{"compound": "Br3 Cr1 (01-15)", "space_group": "R-3", "system": "Br-terminated, with Br beneath", "method": "r2SCAN+U+rVV10", "shift of the outer Br atoms toward the vacuum, relative to the slab midplane [Å]": -0.04}
{"compound": "Eu1 Ga3 Pd1 (1 0 1)", "space_group": "Cmcm", "system": "Ga-terminated, with EuPdGa beneath", "method": "DFT (r2SCAN)", "shift of the outer Ga atoms toward the vacuum, relative to the slab midplane [Å]": 0.01}
{"compound": "Ir1 Ni1 Ti2 (1 1 1)", "space_group": "Fm-3m", "system": "terminated by half a layer of Ni, with Ti beneath", "method": "DFT (r2SCAN)", "shift of the outer Ni atoms toward the vacuum, relative to the slab midplane [Å]": -0.48}
{"compound": "Ba2PdS3", "space_group": "Immm", "system": "(001) surface, ending in S over Ba", "method": "r2SCAN+rVV10", "shift of the outer S atoms toward the vacuum, relative to the slab midplane [Å]": 0.09}
{"compound": "clinopyroxene CaZnGe2O6 (1 1 0)", "system": "GeO2-terminated, with O beneath", "method": "DFT (r2SCAN)", "shift of the outer Ge atoms toward the vacuum, relative to the slab midplane [Å]": 0.05}
{"compound": "C18H10N4O4Zn (0 1 -1)", "space_group": "P-1", "system": "terminated by half a layer of C, with H beneath", "method": "r2SCAN+rVV10", "shift of the outer C atoms toward the vacuum, relative to the slab midplane [Å]": -0.38}
{"compound": "O12 Sc6 W1 (0001)", "space_group": "R-3", "system": "terminated by 3 O, with 3 O and 3 Sc beneath", "method": "DFT (r2SCAN)", "shift of the outer O atoms toward the vacuum, relative to the slab midplane [Å]": -0.07}
{"compound": "Se1 Ta1 (0001)", "space_group": "R-3m", "system": "Se-terminated, with Ta beneath", "method": "r2SCAN+rVV10", "shift of the outer Se atoms toward the vacuum, relative to the slab midplane [Å]": 0.02}
{"compound": "F6 Ti1 Tl2 (10-10)", "space_group": "P-3m1", "system": "Tl-terminated, with F beneath", "method": "DFT (r2SCAN)", "shift of the outer Tl atoms toward the vacuum, relative to the slab midplane [Å]": -0.23}
{"compound": "Cl6 Cs2 Ge1 (1 1 1)", "space_group": "Fm-3m", "system": "Cs-terminated, with 3 Cl beneath", "method": "r2SCAN+rVV10", "shift of the outer Cs atoms toward the vacuum, relative to the slab midplane [Å]": -0.06}
{"compound": "Zr3AsN", "space_group": "Cmcm", "system": "(100) surface, ending in Zr3AsN over Zr3AsN", "method": "DFT (r2SCAN)", "shift of the outer N atoms toward the vacuum, relative to the slab midplane [Å]": -0.32, "shift of the outer Zr atoms toward the vacuum, relative to the slab midplane [Å]": -0.11, "shift of the outer As atoms toward the vacuum, relative to the slab midplane [Å]": 0.17}
{"compound": "Ba1 F10 Zr2 (0 1 0)", "space_group": "C2/c", "system": "terminated by 2 F, with BaF2 beneath", "method": "DFT (r2SCAN)", "shift of the outer F atoms toward the vacuum, relative to the slab midplane [Å]": -0.04}